Simulation summary

With DFT-PBEsol, we obtain for Au2Ba3I2O4Sr (Cm, no. 8) an E_f of -1.97 eV atom⁻¹. With hybrid DFT (HSE06), we obtain for ScLaRu2Sn2 intermetallic (P4mm, no. 99) (remark: doubtful: it includes the strain energy of another functional's geometry) an E_f of -0.66 eV atom⁻¹. With DFT-PBEsol, we obtain for HfIrRh2 intermetallic (P4/mmm, no. 123) an E_f of -0.75 eV atom⁻¹. Calculations on the copper indium aluminum sulfide Cu2InAlS4 (I-42m, no. 121) with DFT-PBEsol yield an E_f of -0.68 eV atom⁻¹. With MACE-MPA-0 (machine-learned potential), we obtain for the yttrium silver gallium silicide YAg2GaSi (Cmcm, no. 63) an E_f of -0.39 eV atom⁻¹. Calculations on AgFGeSe (P4/nmm, no. 129) with hybrid DFT (HSE06) (remark: doubtful: it includes the strain energy of another functional's geometry) yield an E_f of -0.70 eV atom⁻¹. Calculations on BiLaNa2STe3 (Pm, no. 6) with PET-OMat-S (machine-learned potential) yield an E_f of -1.05 eV atom⁻¹. With PET-OMAD-S (machine-learned potential), we obtain for the copper titanium phosphide Cu2TiP2 (P-3m1, no. 164) an E_f of -0.57 eV atom⁻¹. Calculations on the barium lanthanum nickel arsenide BaLaNi2As2 (P-3m1, no. 164) with DFT (LDA) (remark: doubtful: it includes the strain energy of another functional's geometry) yield an E_f of -0.91 eV atom⁻¹. With DFT (r2SCAN), we obtain for AuBa4CuMg2Sn4 (Imm2, no. 44) an E_f of -0.60 eV atom⁻¹. Calculations on BeMgSn2As4 (I-42m) with r²SCAN+SOC yield an E_f of -0.32 eV atom⁻¹. Calculations on the potassium gallium hydride K2GaH5 (P4/mmm, no. 123) with DFT-PBEsol yield an E_f of -0.14 eV atom⁻¹. Calculations on NiPdIn4 (P4/mmm) with DFT (r2SCAN) yield an E_f of -0.33 eV atom⁻¹. With N12, we obtain for the barium aluminum gallium telluride Ba2Al3GaTe8 (P-42m, no. 111) an E_f of -0.79 eV atom⁻¹. Calculations on MgYScPt2 intermetallic (I-4m2, no. 119) with optB88-vdW (remark: doubtful: it includes the strain energy of another functional's geometry) yield an E_f of -1.03 eV atom⁻¹. Calculations on the copper mercury scandium selenide CuHg2ScSe4 (I-4, no. 82) with DFT-PBEsol yield an E_f of -0.57 eV atom⁻¹. With SCAN, we obtain for VCo3 (Pm-3m) an E_f of -0.07 eV atom⁻¹. Calculations on La2AgCu intermetallic (Fm-3m, no. 225) with DFT (r2SCAN) yield an E_f of -0.17 eV atom⁻¹. With AM05, we obtain for BaSr2MgAg2 intermetallic (I4mm, no. 107) (remark: doubtful: it includes the strain energy of another functional's geometry) an E_f of -0.12 eV atom⁻¹. Calculations on CuAu-ordered CuAlSe2 (P-4m2) with hybrid DFT (HSE06) (remark: doubtful: it includes the strain energy of another functional's geometry) yield an E_f of -0.80 eV atom⁻¹. In experiments on AuAl (phase not stated), the formation enthalpy is -18.5 kcal/mol (298 K). Calculations on AuAl (P63/mmc) with OFR2 yield an E_f of -0.33 eV atom⁻¹. With RPA@r²SCAN, we obtain for B2O5SrZn (C2, no. 5) an E_f of -2.67 eV atom⁻¹. Experiment gives Ag2GeS3 (Cmc21) a formation enthalpy of -198 kJ/mol, or -0.342 eV/atom (298 K, EMF). With hybrid DFT (HSE06), we obtain for Ag2GeS3 (Cc, no. 9) an E_f of -0.31 eV atom⁻¹. With DFT (r2SCAN), we obtain for the lanthanum yttrium scandium antimonide LaYSc2Sb2 (Imma, no. 74) an E_f of -1.01 eV atom⁻¹.